At the HSE06 level, triclinic Sr2CoTeO6 [P-1] shows a calculated bandgap energy of 3.23 eV.